Calculated properties

crystal & case & functional & remark & result \\
\hline
bare W(110) surface & inhibitor layer of butanethiol (bound by BuSH → C4H9* + S* + ½ H2), 1.48 nm² supercell & RPBE//r²SCAN+rVV10 & r2SCAN+rVV10 missed its lab check on layers' densities and losses; the first product reacted further; this form may be reached only by further steps & reaction energy per added molecule (from 0 to 0.7 per nm²) -2.64 eV; reaction energy per added molecule (from 0.7 to 1.3 per nm²) -2.67 eV; reaction energy per added molecule (from 1.3 to 2 per nm²) -2.69 eV; reaction energy per added molecule (from 2 to 2.7 per nm²) -1.64 eV \\
bare Mo(110) surface & inhibitor layer of FC6H4NH2 (bound by FC6H4NH2 → C6H5NF* + ½ H2), 1.54 nm² supercell & r²SCAN+rVV10 & this method missed its lab check on layers' densities and losses & reaction energy per added molecule (from 0 to 0.7 per nm²) -3.06 eV; reaction energy per added molecule (from 0.7 to 1.3 per nm²) -2.95 eV; reaction energy per added molecule (from 1.3 to 2 per nm²) -3.00 eV \\
non-crystalline HfO2 with an areal fluorine density of 6.7 atoms nm⁻² & inhibitor layer of aniline (bound by aniline → aniline*), 1.19 nm² supercell & rev-vdW-DF2//r²SCAN+rVV10 & r2SCAN+rVV10 missed its lab check on layers' densities and losses; one patch of a glass that a learned potential made; the slab has a lower form & reaction energy per added molecule (from 0 to 0.8 per nm²) -1.36 eV; reaction energy per added molecule (from 0.8 to 1.7 per nm²) -1.33 eV; reaction energy per added molecule (from 1.7 to 2.5 per nm²) -1.30 eV; reaction energy per added molecule (from 2.5 to 3.3 per nm²) -0.89 eV; reaction energy per added molecule (from 3.3 to 4.2 per nm²) -0.40 eV \\
bare Ru(0001) surface & inhibitor layer of trimethoxy(propyl)silane (bound by Si(nPr)(OMe)3 → SiC6H15O3* + ½ H2), 1.57 nm² supercell & optB88-vdW//r²SCAN+rVV10 & r2SCAN+rVV10 missed its lab check on layers' densities and losses & reaction energy per added molecule (from 0 to 0.6 per nm²) -1.39 eV; reaction energy per added molecule (from 0.6 to 1.3 per nm²) -1.18 eV; reaction energy per added molecule (from 1.3 to 1.9 per nm²) -0.98 eV; reaction energy per added molecule (from 1.9 to 2.5 per nm²) 0.70 eV \\
bare Cu(111) surface & inhibitor layer of phenylphosphonic acid (bound by PhPO3H2 → PC6H6O3* + ½ H2), 1.48 nm² supercell & RPBE//r²SCAN+rVV10 & r2SCAN+rVV10 missed its lab check on layers' densities and losses & reaction energy per added molecule (from 4 to 4.7 per nm²) 2.74 eV; reaction energy per added molecule (from 4.7 to 5.4 per nm²) 6.75 eV \\
amorphous Al2O3 surface bearing 7.2 OH groups per nm² & inhibitor layer of (3-aminopropyl)triethoxysilane (bound by APTES + OH* → SiC9H22NO3* + H2O), 1.11 nm² supercell & HSE06-D3(BJ)//r²SCAN+rVV10 & r2SCAN+rVV10 missed its lab check on layers' densities and losses; another form of the layer is likelier; one patch of a glass that a learned potential made; some protons have moved; the full layer is unfavourable at 200 °C and 100 Pa; the slab has a lower form & reaction energy per added molecule (from 1.8 to 2.7 per nm²) -0.24 eV; reaction energy per added molecule (from 2.7 to 3.6 per nm²) 1.58 eV \\
OH-terminated α-quartz SiO2(0001) with 9.7 geminal OH groups per nm² & ordered monolayer of the silanetriol C11H24O3Si (O-H* + R-Si(OH)3 → O-Si(OH)2R* + H2O, R = undec-10-enyl) & rev-vdW-DF2 & not checked against measurements; the silanes aren't cross-linked; a small difference, which magnifies errors; at one density or more, includes a rearrangement of the surface & reaction energy per added molecule (on going from 3.25 to 4.87 per nm², negative if favourable) -1.4 eV \\
bare Co(0001) surface & inhibitor layer of acetylacetone (enol) (bound by Hacac → C5H7O2* + ½ H2), 1.47 nm² supercell & rev-vdW-DF2//r²SCAN+rVV10 & r2SCAN+rVV10 missed its lab check on layers' densities and losses & reaction energy per added molecule (from 0 to 0.7 per nm²) -1.13 eV; reaction energy per added molecule (from 0.7 to 1.4 per nm²) -1.09 eV; reaction energy per added molecule (from 1.4 to 2 per nm²) -1.26 eV; reaction energy per added molecule (from 2 to 2.7 per nm²) -0.39 eV; reaction energy per added molecule (from 2.7 to 3.4 per nm²) 1.07 eV \\